First-principles data

Crystal & Space group & Case & Method & Remark & Substitution energy E$_{sub}$ [eV] \\
\hline
Gd$_5$Se$_2$O$_{10}$Br$_3$ & C2/m & substitutional niobium impurity at the selenium site (Nb$_\text{Se}$), on 1 of 4 sublattice sites & r2SCAN & - & -3.98 \\
Hf$_3$CSb & Cmcm & substitutional chlorine impurity at the carbon site (Cl$_\text{C}$), on 1 of 6 sublattice sites & HSE06 & - & 1.80 \\
Ca$_4$AuBi$_3$ & P4/mmm & substitutional silver impurity at the gold site (Ag$_\text{Au}$), on 1 of 4 sublattice sites & r2SCAN & - & 0.99 \\
NbW3 & P42/mmc & Mn substituting for Nb, 1 in 8 & PBEsol & - & 0.32 \\
Cu3AsS4 & Pmn21 & Te substituting for Cu (site 2 of 2), 1 in 12 & r2SCAN & doubtful: it includes the strain energy of another functional's geometry & 3.02 \\
L12 TiIr3 & Pm-3m & V substituting for Ti, 1 in 8 & r2SCAN & - & 0.89 \\
Na2MnTeO6 & R3 & F substituting for O (3-fold site), 1 in 24 & r2SCAN+rVV10 & doubtful: it includes the strain energy of another functional's geometry & -0.83 \\
LaYAgZn & F$\bar{4}$3m & substitutional lithium impurity at the silver site (Li$_\text{Ag}$), on 1 of 8 sublattice sites & BEEF-vdW & doubtful: it includes the strain energy of another functional's geometry & 0.57 \\
ScMn$_6$Ge$_6$ & P6/mmm & substitutional silicon impurity at the germanium site (Si$_\text{Ge}$) (site 3 of 3), on 1 of 18 sublattice sites & r2SCAN & - & -0.11 \\
Sc3NiZn2 & C2/m & Pd substituting for Ni, 1 in 4 & HSE06 & - & -1.16 \\
Mg$_5$GaSn & P4/mmm & substitutional cadmium impurity at the gallium site (Cd$_\text{Ga}$), on 1 of 8 sublattice sites & r2SCAN & - & 0.46 \\
La$_4$Cu$_2$O & I4/mmm & substitutional fluorine impurity at the oxygen site (F$_\text{O}$), on 1 of 5 sublattice sites & SevenNet-0 (machine-learned potential) & doubtful: it relaxed to a cell whose proportions differ from the given one's by over 8% & 0.79 \\